Calculated properties

Compound; Symmetry; Case; Method; Remark; Result
cubic HfC; #225; ruthenium diffusion by exchange with a vacancy, substitutional on the Hf site, paired with V_Hf; r2SCAN meta-GGA; -; "Bader charge of Ru (in the lowest state) 0.42 e; magnetic moment of Ru (in the lowest state) 0 μB; relaxation volume (in the lowest state) -3.7 Å³; shortest Ru-C distance (in the lowest state) 2.13 Å"
(0001) surface of ruthenium with every fcc hollow occupied by one hydrogen atom; -; "surface Ru atom (bonded to 3 H and 9 Ru, and to C of the adsorbate; 0.4 Å above the adsorbate-free surface's top heavy atom) beside intact adsorbed CF2, at a coverage of 0.99/nm²"; r2SCAN on r2SCAN+rVV10 geometries; "at best metastable, as a reacted form is lower; a bond of the surface opens"; "Bader charge of Ru (ground state) 0.24 e; Bader charge of Ru (with the core hole, counting its charge) -0.12 e"
cubic ScAl; #221; ruthenium diffusion by exchange with a vacancy, substitutional on the Al site, paired with V_Al; r2SCAN meta-GGA; -; "Bader charge of Ru (at the transition state) -2.38 e; magnetic moment of Ru (at the transition state) 0 μB; relaxation volume (at the transition state) 2.4 Å³; shortest Ru-Sc distance (at the transition state) 2.78 Å; shortest Ru-Al distance (at the transition state) 3.17 Å"
W; Im-3m; Ru on W's site at the top of the slip by 1/2[11-1] on (112); r2SCAN meta-GGA; -; "Bader charge of Ru (on the site nearest the fault plane) -0.77 e; distance from Ru to its nearest atom (on the site nearest the fault plane) 2.637 Å; Bader charge of Ru (far from the fault) -0.75 e; distance from Ru to its nearest atom (far from the fault) 2.753 Å; relaxation volume (far from the fault) -1.9 Å³"
pristine InP (110) facet; -; Ru atom (bonded to 4 O) of intact adsorbed RuO4, at a coverage of 0.68/nm²; r2SCAN on r2SCAN+rVV10 geometries; "partly dissociated, with a bond stretched by over 18%; at best metastable, as a reacted form is lower; less sure, as electrons probably drifted into a level that the hole pulls down"; "Bader charge of Ru (with the core hole, counting its charge) 1.18 e; adsorbate's gain of Bader electrons with the core hole (which overstates the charge transfer) 0.77"
TaN; P-62m; Ru on Ta's site, the lowest of the inequivalent sites; r2SCAN meta-GGA; -; "Bader charge of Ru 0.09 e; magnetic moment of Ru 0 μB; relaxation volume -0.7 Å³; shortest Ru-N distance 2.08 Å; shortest Ru-Ta distance 2.44 Å"